Relaxed structures from a DFT study of interstitial N at the threading edge (a-type) dislocation in AlN (P63mc)

They can include metastable forms and reference structures, such as a clean host or a free molecule. Learned potentials proposed many of the starting structures, and made any amorphous part.

The defect in the dipole's cell (Al340N341, charge +1), relaxed in r2SCAN:
681
Lattice="26.4386 0 -0.0002 1.6211 26.9622 -0.0001 0 0 9.9566" pbc="T T T"
Al 19.325 16.452 0.004
Al 16.424 16.689 0.002
Al 23.534 18.934 0.004
Al 18.058 19.353 0.019
Al 15.082 19.527 0.009
Al 24.25 21.893 0.027
Al 16.913 22.126 0.024
Al 13.728 22.267 0.003
Al 18.768 24.635 0.012
Al 15.459 24.838 0.002
Al 20.898 19.078 0.069
Al 20.158 21.891 0.116
N 8.989 9.051 1.819
N 22.21 16.223 1.83
N 23.523 19.069 1.825
N 22.179 0.14 1.901
N 18.912 0.18 1.908
N 25.477 0.24 1.895
N 2.367 0.415 1.895
N 15.594 0.356 1.909
N 5.69 0.588 1.898
N 12.274 0.555 1.907
N 8.982 0.657 1.903
N 20.566 2.81 1.897
N 23.798 2.82 1.894
N 0.63 2.924 1.894
N 17.322 2.892 1.902
N 3.949 3.094 1.896
N 14.021 3.067 1.903
N 7.312 3.298 1.901
N 10.666 3.287 1.904
N 19.009 5.512 1.895
N 22.186 5.473 1.891
N 25.371 5.515 1.89
N 2.157 5.638 1.895
N 15.805 5.63 1.901
N 12.522 5.846 1.908
N 5.455 5.854 1.903
N 8.985 6.238 1.932
N 20.663 8.185 1.883
N 23.725 8.181 1.881
N 17.622 8.281 1.886
N 26.777 8.272 1.879
N 3.337 8.457 1.876
N 14.635 8.461 1.883
N 6.214 8.741 1.854
N 11.762 8.738 1.858
N 22.199 10.883 1.873
N 25.182 10.939 1.871
N 19.22 10.957 1.878
N 1.689 11.12 1.873
N 16.283 11.14 1.882
N 4.594 11.363 1.867
N 13.38 11.371 1.875
N 7.491 11.61 1.855
N 10.487 11.611 1.858
N 20.728 13.615 1.868
N 23.679 13.595 1.859
N 17.82 13.822 1.884
N 26.594 13.786 1.867
N 3.065 14.017 1.87
N 14.909 14.039 1.883
N 5.993 14.226 1.867
N 11.983 14.234 1.874
N 8.989 14.3 1.868
N 25.079 16.43 1.855
N 19.345 16.488 1.89
N 1.536 16.678 1.868
N 16.438 16.716 1.892
N 4.479 16.869 1.872
N 13.493 16.889 1.885
N 7.477 16.972 1.874
N 10.497 16.978 1.879
N 20.943 19.121 1.937
N 26.353 19.319 1.859
N 18.063 19.375 1.903
N 2.877 19.503 1.873
N 15.085 19.538 1.897
N 5.914 19.621 1.878
N 12.05 19.64 1.889
N 8.983 19.669 1.883
N 24.032 21.796 1.873
N 27.394 22.039 1.891
N 16.937 22.108 1.928
N 4.19 22.204 1.888
N 7.385 22.303 1.89
N 10.56 22.321 1.895
N 13.735 22.256 1.905
N 22.153 24.411 1.917
N 25.508 24.51 1.893
N 18.781 24.612 1.926
N 2.418 24.71 1.892
N 15.468 24.812 1.912
N 5.713 24.874 1.893
N 12.207 24.941 1.903
N 8.969 24.961 1.897
N 20.212 21.888 1.996
Al 22.292 20.588 2.363
Al 25.839 21.052 2.445
Al 18.93 1.997 2.479
Al 22.181 1.957 2.475
Al 25.453 2.046 2.474
Al 2.324 2.21 2.474
Al 15.637 2.16 2.481
Al 5.661 2.392 2.476
Al 12.31 2.363 2.481
Al 8.986 2.473 2.478
Al 20.588 4.614 2.478
Al 23.786 4.623 2.475
Al 0.571 4.72 2.475
Al 17.382 4.695 2.48
Al 3.846 4.884 2.478
Al 14.124 4.862 2.483
Al 7.211 5.091 2.498
Al 10.773 5.08 2.503
Al 19.11 7.31 2.481
Al 22.192 7.271 2.478
Al 25.281 7.312 2.477
Al 1.909 7.431 2.479
Al 16.058 7.426 2.485
Al 4.907 7.62 2.482
Al 13.069 7.614 2.486
Al 7.732 7.924 2.49
Al 10.243 7.921 2.491
Al 20.688 9.975 2.479
Al 23.706 9.97 2.475
Al 17.695 10.077 2.482
Al 26.709 10.065 2.475
Al 3.225 10.253 2.474
Al 14.751 10.261 2.48
Al 6.126 10.515 2.471
Al 11.852 10.515 2.475
Al 8.989 10.749 2.471
Al 19.22 12.738 2.481
Al 22.199 12.657 2.473
Al 25.185 12.716 2.47
Al 1.681 12.912 2.47
Al 16.296 12.938 2.482
Al 4.593 13.148 2.471
Al 13.386 13.16 2.479
Al 7.509 13.359 2.475
Al 10.471 13.361 2.478
Al 23.692 15.348 2.465
Al 20.714 15.373 2.477
Al 17.82 15.614 2.487
Al 26.601 15.568 2.468
Al 3.068 15.806 2.47
Al 14.912 15.832 2.485
Al 6.006 15.998 2.474
Al 11.972 16.008 2.482
Al 8.989 16.068 2.478
Al 22.209 17.928 2.467
Al 25.017 18.204 2.452
Al 19.422 18.279 2.498
Al 1.459 18.466 2.469
Al 16.52 18.511 2.493
Al 4.432 18.652 2.472
Al 13.537 18.673 2.486
Al 7.462 18.752 2.475
Al 10.508 18.758 2.48
Al 18.509 21.134 2.479
Al 2.638 21.274 2.466
Al 15.284 21.318 2.486
Al 5.819 21.403 2.47
Al 12.125 21.424 2.481
Al 8.977 21.453 2.476
Al 23.854 23.607 2.46
Al 20.406 23.66 2.488
Al 27.246 23.823 2.466
Al 17.069 23.899 2.488
Al 4.11 23.99 2.47
Al 13.803 24.047 2.484
Al 7.361 24.092 2.474
Al 10.581 24.113 2.479
Al 22.158 26.252 2.476
Al 25.47 26.326 2.471
Al 18.834 26.416 2.481
Al 2.366 26.504 2.471
Al 15.513 26.613 2.483
Al 5.685 26.669 2.472
Al 12.228 26.743 2.48
Al 8.969 26.762 2.476
N 7.701 7.833 4.342
N 10.275 7.828 4.343
N 8.99 10.719 4.328
N 23.703 15.328 4.342
N 22.225 17.884 4.328
N 25.015 18.183 4.326
N 22.478 20.637 4.34
N 18.93 2.01 4.392
N 22.182 1.968 4.387
N 25.453 2.064 4.383
N 2.324 2.237 4.384
N 15.636 2.184 4.393
N 5.664 2.418 4.39
N 12.306 2.388 4.396
N 8.986 2.495 4.394
N 20.59 4.622 4.382
N 23.785 4.633 4.38
N 0.567 4.735 4.38
N 17.387 4.706 4.386
N 3.84 4.905 4.384
N 14.129 4.88 4.39
N 7.224 5.122 4.393
N 10.757 5.112 4.396
N 19.116 7.306 4.374
N 22.193 7.27 4.372
N 25.276 7.311 4.369
N 1.894 7.423 4.367
N 16.073 7.415 4.373
N 4.875 7.595 4.361
N 13.101 7.588 4.366
N 20.687 9.966 4.367
N 23.708 9.962 4.364
N 17.691 10.061 4.37
N 26.714 10.052 4.362
N 3.229 10.235 4.362
N 14.747 10.24 4.37
N 6.13 10.487 4.351
N 11.849 10.486 4.356
N 22.199 12.646 4.359
N 19.209 12.721 4.367
N 25.197 12.702 4.355
N 1.693 12.895 4.359
N 16.285 12.917 4.372
N 4.606 13.128 4.358
N 13.374 13.138 4.367
N 7.517 13.339 4.35
N 10.464 13.341 4.353
N 20.706 15.352 4.358
N 17.813 15.596 4.375
N 26.608 15.554 4.353
N 3.076 15.79 4.359
N 14.904 15.814 4.376
N 6.013 15.984 4.36
N 11.965 15.993 4.368
N 8.989 16.057 4.362
N 19.424 18.258 4.38
N 1.449 18.455 4.358
N 16.526 18.496 4.39
N 4.428 18.645 4.365
N 7.46 18.748 4.369
N 13.54 18.664 4.381
N 10.509 18.754 4.374
N 18.483 21.132 4.42
N 25.812 21.065 4.358
N 2.62 21.282 4.376
N 15.288 21.321 4.399
N 5.812 21.411 4.377
N 12.129 21.43 4.387
N 8.976 21.46 4.38
N 23.858 23.606 4.396
N 20.407 23.715 4.424
N 27.238 23.842 4.38
N 17.072 23.92 4.409
N 4.105 24.011 4.381
N 7.36 24.11 4.383
N 10.582 24.128 4.388
N 13.806 24.063 4.396
N 22.158 26.259 4.402
N 25.469 26.337 4.389
N 18.833 26.448 4.399
N 2.364 26.53 4.383
N 15.512 26.637 4.398
N 5.685 26.695 4.385
N 8.97 26.784 4.388
N 12.227 26.764 4.393
Al 5.443 5.864 4.938
Al 12.534 5.854 4.942
Al 8.986 6.296 4.861
Al 8.989 8.991 4.941
Al 25.082 16.407 4.944
Al 23.499 19.058 4.864
Al 24.021 21.777 4.867
Al 27.394 22.054 4.945
Al 18.906 0.21 4.971
Al 22.181 0.167 4.962
Al 25.485 0.272 4.959
Al 2.373 0.449 4.961
Al 15.584 0.392 4.973
Al 5.694 0.615 4.962
Al 12.268 0.582 4.969
Al 8.981 0.679 4.964
Al 20.566 2.831 4.965
Al 23.801 2.843 4.961
Al 17.319 2.916 4.966
Al 0.633 2.951 4.959
Al 3.95 3.123 4.958
Al 14.019 3.095 4.964
Al 7.313 3.326 4.954
Al 10.664 3.315 4.957
Al 19.013 5.521 4.963
Al 22.187 5.484 4.962
Al 25.369 5.527 4.959
Al 15.814 5.64 4.96
Al 2.149 5.652 4.954
Al 20.664 8.181 4.965
Al 23.725 8.178 4.963
Al 17.624 8.272 4.968
Al 26.775 8.266 4.962
Al 3.332 8.441 4.962
Al 14.641 8.444 4.967
Al 6.219 8.706 4.954
Al 11.758 8.702 4.957
Al 19.212 10.94 4.97
Al 22.198 10.87 4.966
Al 25.19 10.923 4.963
Al 1.7 11.1 4.96
Al 16.272 11.119 4.969
Al 4.609 11.338 4.96
Al 13.368 11.346 4.966
Al 7.504 11.579 4.959
Al 10.475 11.581 4.962
Al 20.72 13.592 4.97
Al 23.687 13.572 4.962
Al 17.804 13.797 4.971
Al 26.609 13.762 4.957
Al 3.084 13.993 4.959
Al 14.892 14.014 4.971
Al 6.009 14.203 4.962
Al 11.969 14.212 4.968
Al 8.99 14.282 4.963
Al 22.213 16.19 4.97
Al 19.338 16.455 4.974
Al 1.548 16.655 4.957
Al 16.427 16.69 4.98
Al 4.491 16.851 4.963
Al 13.484 16.87 4.976
Al 7.482 16.96 4.965
Al 10.494 16.966 4.969
Al 20.98 19.047 4.957
Al 18.074 19.344 5.006
Al 26.333 19.301 4.951
Al 2.872 19.491 4.963
Al 15.088 19.524 4.986
Al 5.914 19.617 4.966
Al 12.05 19.634 4.976
Al 8.983 19.666 4.969
Al 20.029 22.01 5.026
Al 16.907 22.129 4.987
Al 4.192 22.219 4.961
Al 7.386 22.314 4.966
Al 10.56 22.331 4.971
Al 13.73 22.266 4.978
Al 22.149 24.439 4.975
Al 25.52 24.533 4.952
Al 2.426 24.741 4.96
Al 18.754 24.667 4.985
Al 15.458 24.839 4.979
Al 5.718 24.899 4.963
Al 8.971 24.98 4.967
Al 12.204 24.96 4.972
N 6.214 8.741 6.832
N 11.762 8.738 6.836
N 8.989 9.051 6.798
N 25.181 10.944 6.85
N 4.594 11.362 6.846
N 7.491 11.609 6.833
N 10.487 11.611 6.836
N 20.735 13.632 6.849
N 23.677 13.611 6.84
N 26.592 13.791 6.844
N 3.065 14.016 6.848
N 5.993 14.225 6.846
N 8.989 14.299 6.846
N 22.224 16.284 6.83
N 25.076 16.455 6.827
N 1.542 16.676 6.846
N 20.902 19.113 6.817
N 23.618 19.188 6.769
N 26.4 19.321 6.839
N 2.897 19.504 6.85
N 24.22 21.659 6.815
N 22.179 0.128 6.878
N 18.915 0.166 6.888
N 25.474 0.231 6.874
N 2.368 0.416 6.873
N 15.595 0.353 6.887
N 5.69 0.589 6.877
N 12.273 0.556 6.884
N 8.982 0.658 6.881
N 20.567 2.806 6.876
N 23.797 2.817 6.873
N 0.629 2.921 6.873
N 17.324 2.888 6.881
N 3.949 3.095 6.874
N 14.022 3.066 6.882
N 7.312 3.299 6.879
N 10.666 3.287 6.882
N 19.01 5.511 6.873
N 22.186 5.472 6.869
N 25.37 5.514 6.869
N 2.156 5.638 6.873
N 15.806 5.629 6.879
N 12.523 5.845 6.886
N 5.454 5.855 6.882
N 8.985 6.238 6.91
N 20.664 8.187 6.862
N 23.725 8.182 6.859
N 17.623 8.282 6.864
N 26.776 8.273 6.858
N 3.337 8.457 6.855
N 14.635 8.46 6.861
N 22.199 10.889 6.852
N 19.223 10.962 6.857
N 1.687 11.121 6.851
N 16.283 11.14 6.86
N 13.381 11.371 6.853
N 17.82 13.821 6.86
N 14.91 14.039 6.861
N 11.983 14.234 6.852
N 19.341 16.483 6.858
N 16.438 16.714 6.87
N 4.482 16.868 6.85
N 13.494 16.889 6.863
N 7.479 16.972 6.852
N 10.497 16.978 6.857
N 18.051 19.374 6.887
N 15.08 19.54 6.874
N 5.922 19.622 6.856
N 12.049 19.641 6.867
N 8.985 19.669 6.861
N 20.143 21.892 6.886
N 27.446 22.045 6.853
N 16.909 22.117 6.887
N 4.206 22.209 6.863
N 7.389 22.304 6.867
N 10.559 22.322 6.872
N 13.727 22.258 6.88
N 22.16 24.363 6.901
N 25.507 24.472 6.871
N 18.776 24.605 6.897
N 2.425 24.713 6.869
N 15.464 24.815 6.888
N 5.716 24.876 6.871
N 12.206 24.942 6.881
N 8.969 24.962 6.875
Al 6.126 10.514 7.449
Al 8.989 10.749 7.449
Al 25.183 12.723 7.449
Al 1.679 12.914 7.447
Al 4.593 13.146 7.449
Al 23.694 15.369 7.447
Al 26.601 15.572 7.439
Al 3.072 15.802 7.448
Al 22.234 18.019 7.423
Al 25.077 18.212 7.435
Al 1.493 18.459 7.446
Al 4.445 18.65 7.45
N 23.375 20.548 7.423
Al 25.971 21.047 7.435
Al 2.669 21.275 7.438
Al 5.828 21.403 7.448
Al 23.882 23.561 7.43
Al 27.264 23.819 7.439
Al 4.116 23.993 7.446
Al 25.468 26.309 7.441
Al 2.368 26.504 7.448
Al 18.932 1.99 7.458
Al 22.181 1.95 7.453
Al 25.451 2.041 7.45
Al 2.324 2.21 7.452
Al 15.638 2.159 7.461
Al 5.661 2.393 7.454
Al 12.31 2.364 7.459
Al 8.986 2.473 7.457
Al 20.588 4.611 7.456
Al 23.785 4.621 7.454
Al 0.57 4.719 7.454
Al 17.383 4.693 7.458
Al 3.846 4.884 7.457
Al 14.125 4.861 7.462
Al 7.211 5.091 7.477
Al 10.773 5.08 7.481
Al 19.111 7.31 7.46
Al 22.192 7.271 7.456
Al 25.28 7.312 7.456
Al 1.908 7.431 7.458
Al 16.059 7.426 7.463
Al 4.907 7.62 7.46
Al 13.069 7.614 7.464
Al 7.732 7.924 7.468
Al 10.243 7.92 7.469
Al 20.69 9.977 7.457
Al 23.706 9.972 7.454
Al 17.697 10.079 7.46
Al 26.708 10.067 7.453
Al 3.224 10.253 7.452
Al 14.751 10.261 7.459
Al 11.852 10.515 7.453
Al 19.225 12.746 7.459
Al 22.2 12.665 7.453
Al 16.297 12.936 7.46
Al 13.386 13.159 7.457
Al 7.509 13.358 7.453
Al 10.471 13.361 7.456
Al 20.723 15.396 7.457
Al 17.819 15.609 7.465
Al 14.91 15.83 7.464
Al 6.009 15.996 7.453
Al 11.972 16.007 7.46
Al 8.99 16.067 7.456
Al 19.399 18.255 7.476
Al 16.505 18.505 7.477
Al 13.533 18.673 7.465
Al 7.466 18.751 7.454
Al 10.509 18.758 7.458
Al 18.403 21.131 7.498
Al 15.264 21.319 7.47
Al 12.121 21.425 7.46
Al 8.979 21.453 7.454
Al 20.385 23.684 7.492
Al 17.054 23.903 7.474
Al 13.799 24.049 7.463
Al 7.363 24.093 7.452
Al 10.58 24.114 7.457
Al 22.165 26.235 7.457
Al 18.831 26.414 7.468
Al 15.511 26.614 7.463
Al 5.686 26.671 7.45
Al 12.227 26.744 7.458
Al 8.969 26.763 7.454
Al 21.455 20.724 7.611
N 22.193 7.27 9.35
N 25.275 7.311 9.347
N 1.894 7.424 9.345
N 4.875 7.595 9.339
N 13.101 7.587 9.344
N 7.701 7.833 9.32
N 10.275 7.828 9.322
N 20.687 9.967 9.345
N 23.707 9.964 9.342
N 17.692 10.062 9.348
N 26.713 10.054 9.34
N 3.229 10.234 9.34
N 14.747 10.239 9.348
N 6.13 10.487 9.33
N 11.849 10.485 9.335
N 8.99 10.719 9.306
N 19.211 12.725 9.344
N 22.198 12.652 9.336
N 25.194 12.708 9.333
N 1.694 12.893 9.336
N 4.606 13.127 9.336
N 13.373 13.137 9.345
N 7.517 13.339 9.329
N 10.464 13.341 9.332
N 23.698 15.346 9.319
N 20.705 15.367 9.331
N 26.614 15.549 9.326
N 3.079 15.788 9.337
N 6.014 15.984 9.338
N 11.964 15.993 9.346
N 8.989 16.057 9.34
N 22.198 17.964 9.277
N 25.038 18.175 9.301
N 1.46 18.452 9.337
N 4.433 18.644 9.344
N 7.462 18.748 9.347
N 23.876 23.593 9.342
N 18.93 2.006 9.369
N 22.181 1.967 9.365
N 25.454 2.067 9.36
N 2.324 2.239 9.362
N 15.637 2.18 9.372
N 5.664 2.419 9.369
N 12.306 2.388 9.375
N 8.986 2.495 9.372
N 20.59 4.621 9.36
N 23.785 4.633 9.357
N 0.567 4.737 9.357
N 17.387 4.704 9.364
N 3.84 4.905 9.362
N 14.13 4.879 9.369
N 7.224 5.122 9.372
N 10.757 5.112 9.374
N 19.116 7.306 9.352
N 16.074 7.414 9.351
N 16.283 12.915 9.35
N 17.807 15.587 9.354
N 14.901 15.812 9.354
N 19.396 18.234 9.359
N 16.51 18.492 9.367
N 13.535 18.665 9.359
N 10.508 18.754 9.352
N 18.438 21.146 9.406
N 25.878 21.076 9.364
N 2.636 21.283 9.355
N 15.279 21.325 9.38
N 5.816 21.411 9.356
N 12.126 21.431 9.366
N 8.976 21.461 9.359
N 20.393 23.69 9.403
N 27.249 23.845 9.358
N 17.064 23.921 9.388
N 4.108 24.012 9.36
N 7.361 24.111 9.362
N 10.582 24.129 9.366
N 13.804 24.065 9.375
N 22.161 26.25 9.375
N 25.472 26.345 9.358
N 18.832 26.434 9.38
N 2.366 26.534 9.361
N 15.511 26.637 9.377
N 5.686 26.696 9.364
N 8.97 26.784 9.367
N 12.227 26.765 9.371
N 21.487 20.747 9.468
Al 8.986 6.296 9.84
Al 18.904 0.204 9.947
Al 22.179 0.166 9.942
Al 25.488 0.279 9.937
Al 2.375 0.451 9.94
Al 5.694 0.616 9.941
Al 12.269 0.582 9.947
Al 8.981 0.679 9.943
Al 20.565 2.83 9.943
Al 23.8 2.844 9.939
Al 17.32 2.914 9.944
Al 0.634 2.953 9.937
Al 3.951 3.124 9.937
Al 14.019 3.093 9.943
Al 7.313 3.327 9.933
Al 10.664 3.315 9.935
Al 19.013 5.521 9.941
Al 22.186 5.484 9.94
Al 25.369 5.528 9.937
Al 15.814 5.639 9.938
Al 2.149 5.652 9.932
Al 5.443 5.865 9.916
Al 12.534 5.853 9.921
Al 20.664 8.182 9.943
Al 23.725 8.179 9.941
Al 17.625 8.273 9.945
Al 26.775 8.267 9.939
Al 3.332 8.441 9.94
Al 14.641 8.443 9.946
Al 6.219 8.706 9.932
Al 11.758 8.702 9.935
Al 8.989 8.991 9.919
Al 19.213 10.942 9.947
Al 22.198 10.873 9.944
Al 25.189 10.926 9.94
Al 1.701 11.099 9.939
Al 16.271 11.117 9.948
Al 4.609 11.338 9.938
Al 13.368 11.345 9.944
Al 7.504 11.579 9.937
Al 10.475 11.58 9.94
Al 20.721 13.601 9.946
Al 23.683 13.581 9.94
Al 26.612 13.758 9.937
Al 3.085 13.991 9.938
Al 14.892 14.013 9.95
Al 6.01 14.203 9.94
Al 11.969 14.211 9.946
Al 8.99 14.282 9.941
Al 22.204 16.228 9.926
Al 25.095 16.388 9.935
Al 1.553 16.651 9.938
Al 4.493 16.85 9.942
Al 7.483 16.96 9.944
Al 10.493 16.966 9.948
Al 26.355 19.294 9.948
Al 2.881 19.49 9.945
Al 5.917 19.617 9.946
Al 8.984 19.666 9.948
Al 4.201 22.221 9.944
Al 7.388 22.315 9.945
Al 25.543 24.563 9.936
Al 2.433 24.748 9.941
Al 5.72 24.9 9.942
Al 8.971 24.981 9.945
Al 15.587 0.385 9.951
Al 17.802 13.793 9.951
Al 13.483 16.87 9.954
Al 12.048 19.635 9.955
Al 27.438 22.069 9.954
Al 10.559 22.331 9.95
Al 22.125 24.427 9.952
Al 12.204 24.961 9.95
